Computed values

pyridine adsorbed on GaAs(100)-(2×2), ending in As-S pairs, coverage 0.78 per nm², intact by r2SCAN+rVV10 => net Bader charge on the adsorbate 0.12 e, vacuum level shift on adsorption -0.92 eV
CH<sub>3</sub>CH<sub>2</sub>O on Ru(0001) with 3.1 Me-amd nm⁻² preadsorbed, 1.59 nm² cell, Me-amd: N,N'-dimethylacetamidinate by rev-vdW-DF2 => net Bader charge on the adsorbate -0.54 e, work function change on adsorption 0.01 eV, highest harmonic wavenumber of the adsorbate 3028 cm-1
SiH<sub>2</sub>I<sub>2</sub> on amidinate-precovered (1.3 iPr-amd nm⁻²) Si-terminated CoSi<sub>2</sub>(111), 1.49 nm² cell, iPr-amd: N,N'-diisopropylacetamidinate by rev-vdW-DF2 => net Bader charge on the adsorbate -0.05 e, work function change on adsorption 0.29 eV, highest harmonic wavenumber of the adsorbate 2164 cm-1
NH/NiAl(110) adsorption system (Al/Ni-terminated, 7.5 Al(CH<sub>3</sub>)/nm² preadsorbed), slab cell with a surface area of 0.94 nm² by rev-vdW-DF2 (remark: an adsorbed state may be short-lived) => net Bader charge on the adsorbate -1.28 e, work function change on adsorption -0.16 eV, highest harmonic wavenumber of the adsorbate 3351 cm-1
acetic acid adsorbed on α-cristobalite SiO2(101) with 4.9 NH2 per nm², non-dissociative adsorption, θ = 0.61 nm⁻² by r2SCAN+rVV10 (remark: the surface is metastable, as it has a lower form) => net Bader charge on the adsorbate -0.06 e, vacuum level shift on adsorption 0.26 eV
CO adsorbed on an amorphous Si<sub>3</sub>N<sub>4</sub> surface carrying 4.3 F and 4.3 NH per nm², non-dissociative adsorption, θ = 0.86 nm⁻² by r2SCAN+rVV10 (remark: one small patch, and a learned potential made the glass; the surface is metastable, as it has a lower form; at best metastable, as a reacted form is lower in r2SCAN+rVV10) => net Bader charge on the adsorbate 0.00 e, vacuum level shift on adsorption -0.05 eV
CH<sub>3</sub>CH(CH<sub>3</sub>)OH_ad on the rhodium (111) facet already bearing Cp ligands at a surface density of 1.9 nm⁻², slab cell with a surface area of 1.57 nm² by rev-vdW-DF2 => net Bader charge on the adsorbate -0.01 e, work function change on adsorption -0.24 eV, highest harmonic wavenumber of the adsorbate 3359 cm-1
CH<sub>2</sub>OH on the (211) surface of iridium precovered with 9.1 CO species per nm², slab cell with a surface area of 1.09 nm² by rev-vdW-DF2 (remark: the layer rearranges into a higher form than its reference, and a lower one may exist) => net Bader charge on the adsorbate -0.04 e, work function change on adsorption -0.46 eV, highest harmonic wavenumber of the adsorbate 3546 cm-1
CH2 adsorbed on Mo(110) precovered with 2.3 (Cp) per nm², 1.75 nm² cell by rev-vdW-DF2 => net Bader charge on the adsorbate -0.83 e, work function change on adsorption 0.06 eV, highest harmonic wavenumber of the adsorbate 2905 cm-1
HI adsorbed on the I-precovered (6.4 nm⁻²), Si-terminated (112) surface of tetragonal WSi<sub>2</sub>, slab cell with a surface area of 1.24 nm² by rev-vdW-DF2 (remark: the surface itself rearranges) => net Bader charge on the adsorbate -0.03 e, work function change on adsorption 0.14 eV, highest harmonic wavenumber of the adsorbate 2035 cm-1
MoO<sub>2</sub>Cl<sub>2</sub> adsorbed on GaN(0001) with 3/4 of the surface Ga atoms capped by H, non-dissociative adsorption, θ = 0.95 nm⁻² by r2SCAN+rVV10 (remark: the slab has an unscreened polarization field; at best metastable, as a reacted form is lower in r2SCAN+rVV10; a bond of the surface opens) => net Bader charge on the adsorbate -0.20 e, vacuum level shift on adsorption -0.65 eV
CH3COOH/TiC(100) (clean surface), non-dissociative adsorption, θ = 0.82 nm⁻² by r2SCAN+rVV10 => net Bader charge on the adsorbate -0.09 e, work function change on adsorption -0.58 eV
SiH<sub>2</sub>I adsorbate on Co/Si-terminated CoSi(100) with a preadsorbed iPr-amd density of 1.3 nm⁻², 1.56 nm² cell, iPr-amd: N,N'-diisopropylacetamidinate by rev-vdW-DF2 => net Bader charge on the adsorbate -0.11 e, work function change on adsorption 0.10 eV, highest harmonic wavenumber of the adsorbate 2087 cm-1
SiH<sub>4</sub> adsorbed on Si-terminated MnP-type RhSi(011) (axes b < a < c) precovered with 15.2 Si per nm², slab cell with a surface area of 1.58 nm² by rev-vdW-DF2 => net Bader charge on the adsorbate -0.03 e, work function change on adsorption -0.04 eV, highest harmonic wavenumber of the adsorbate 2177 cm-1
NH<sub>2</sub>/H-diamond(111) adsorption system (one H per top C atom), non-dissociative adsorption, θ = 1.14 nm⁻² by r2SCAN+rVV10 (remark: at best metastable, as a reacted form is lower in r2SCAN+rVV10) => net Bader charge on the adsorbate -0.06 e, vacuum level shift on adsorption 0.15 eV, magnitude of the adsorbate's Hirshfeld spin moment 0.89 μB
B<sub>2</sub>H<sub>6</sub> on 1 ML Cl-capped Si(111) (one Cl atop each top Si), non-dissociative adsorption, θ = 0.87 nm⁻² by r2SCAN+rVV10 => net Bader charge on the adsorbate 0.00 e, vacuum level shift on adsorption 0.01 eV